crystal, symmetry, theory, atomic volume [Å3/atom]
HgZn34PtTe36, Cm, r2SCAN+rVV10, 28.2